Computed values

Crystal	Case	Theory	Remark	Result
F-43m phase of BP with Sn-for-B substitution at 3.12% of the B positions (doping level 1.3×10²¹ cm⁻³)	periodic array of neutral dopants, at the undoped r2SCAN lattice, no spin-orbit coupling	TASK on r2SCAN geometries	not checked against measurements	dopant-induced VB edge shift (host-core reference) 0.035 eV; Bloch spectral weight of the VB edge 94 %; fraction of the valence band edge state on tin 3.3 %; ΔE_CBM (doped minus undoped, host cores aligned) -0.127 eV; unfolded spectral weight of the conduction band minimum 94 %; tin character of the conduction band edge 4.8 %
F-43m phase of SiGe with Mg-for-Si substitution at 6.25% of the Si positions (doping level 1.5×10²¹ cm⁻³)	ordered alloy, periodic array of neutral dopants, at the undoped r2SCAN lattice, no spin-orbit coupling	r²SCAN	not checked against measurements	dopant-induced VB edge shift (host-core reference) 0.407 eV; Bloch spectral weight of the VB edge 75 %; fraction of the valence band edge state on magnesium 2.5 %; ΔE_CBM (doped minus undoped, host cores aligned) 0.149 eV; unfolded spectral weight of the conduction band minimum 94 %; magnesium character of the conduction band edge 0.8 %
AlAs (F-43m) with Zn on 3.12% of the Al sites (6.8×10²⁰ cm⁻³)	periodic array of neutral dopants, at the undoped r2SCAN lattice, no spin-orbit coupling	r²SCAN	not checked against measurements	dopant-induced VB edge shift (host-core reference) 0.109 eV; Bloch spectral weight of the VB edge 93 %; fraction of the valence band edge state on zinc 3.2 %; ΔE_CBM (doped minus undoped, host cores aligned) 0.064 eV; unfolded spectral weight of the conduction band minimum 99 %; zinc character of the conduction band edge 1.2 %
GaSb (F-43m) with Cd on 1.56% of the Ga sites (2.7×10²⁰ cm⁻³)	periodic array of neutral dopants, at the undoped r2SCAN+rVV10 lattice, no spin-orbit coupling	TASK on r2SCAN geometries	not checked against measurements	dopant-induced VB edge shift (host-core reference) 0.061 eV; Bloch spectral weight of the VB edge 95 %; fraction of the valence band edge state on cadmium 1.3 %; ΔE_CBM (doped minus undoped, host cores aligned) 0.022 eV; unfolded spectral weight of the conduction band minimum 97 %; cadmium character of the conduction band edge 0.1 %